* C<sub>6</sub>H<sub>8</sub>P<sub>2</sub> (space group P2<sub>1</sub>/c): LDA (remark: doubtful: it includes the strain energy of another functional's geometry) enthalpy of formation 0.01 eV atom⁻¹
* Na2PbF2I4 (space group I4/mmm): HSE06 enthalpy of formation -1.19 eV atom⁻¹
* BiSb<sub>3</sub>P<sub>4</sub>Te<sub>4</sub> (space group P1): MACE-MPA-0+D3(BJ) (machine-learned potential) enthalpy of formation 0.11 eV atom⁻¹
* Co<sub>7</sub>Ir<sub>5</sub> (space group P3m1): LDA (remark: not the ground state; doubtful: it includes the strain energy of another functional's geometry) enthalpy of formation 0.09 eV atom⁻¹
* Li2BaGeS3Se (space group Cm): r2SCAN enthalpy of formation -1.44 eV atom⁻¹
* Cu<sub>3</sub>AgPd (space group C2/c): MACE-MPA-0 (machine-learned potential) enthalpy of formation -0.02 eV atom⁻¹
* Nb<sub>5</sub>S<sub>2</sub> (space group I4/mmm): r2SCAN+D3(BJ) enthalpy of formation -0.71 eV atom⁻¹
* WRuO<sub>4</sub> (space group I4<sub>1</sub>md): r2SCAN enthalpy of formation -1.79 eV atom⁻¹
* CsRbPdSe2 (space group C2/m), C2/m order with 43% unlike pairs: PET-OMat-S (machine-learned potential) enthalpy of formation -0.90 eV atom⁻¹
* Cu<sub>3</sub>Co<sub>3</sub>Mo<sub>4</sub> (space group P3m1): r2SCAN enthalpy of formation 0.34 eV atom⁻¹
* HfSr<sub>2</sub>H<sub>8</sub> (space group C2/m): HSE06 (remark: doubtful: it includes the strain energy of another functional's geometry) enthalpy of formation -0.26 eV atom⁻¹
* AgIr<sub>2</sub>LiO<sub>6</sub> (space group R3): mBEEF enthalpy of formation -0.78 eV atom⁻¹
* InPd4NiSn2 (space group Amm2): MACE-MPA-0 (machine-learned potential) enthalpy of formation -0.42 eV atom⁻¹
* cubic perovskite BaSiO3 (space group Pm-3m): RPA@r2SCAN enthalpy of formation -2.80 eV atom⁻¹; vs lab value: BaSiO3 (P212121): formation enthalpy = -1623.6 kJ/mol (298 K)
* Hg<sub>6</sub>SSe<sub>2</sub>Te<sub>3</sub> (space group Pmm2): PBEsol enthalpy of formation -0.16 eV atom⁻¹
* Au<sub>5</sub>Fe (space group C2/m): r2SCAN-L (remark: doubtful: it includes the strain energy of another functional's geometry) enthalpy of formation 0.09 eV atom⁻¹